Within PBEsol, CsRbCu2F6 in I422 is found to have a volume per atom of 15 Å³/atom.

Within r2SCAN, Ba<sub>2</sub>Zn<sub>2</sub>GeSn in P-6m2, no. 187 (+3% uniaxial strain parallel to [0001]) is found to have a volume per atom of 30 Å³/atom.